Simulation summary

At the rev-vdW-DF2 level, TiW2Sb in P4_2/mmc shows an electronic density of states near the Fermi level (within about 0.2 eV) of 0.539 states/eV per atom.

According to DFT-LDA, 2H-VTe2 in P63/mmc has an electronic density of states near the Fermi level (within about 0.2 eV) of 0.673 states/eV per atom, a spin polarization P close to the Fermi level of -18.84 % and a maximum local spin moment of 0.729 μ_B.